Simulation summary

With GGA-PBEsol, we obtain for TiSi6C7 (R3m) (+0.75% biaxial strain in the (0001) plane) a mean electron mass of 1.05 m_e.

With MS2, we obtain for a sheet of GeS a hole mass (harmonic mean over directions) of 0.704 m_e.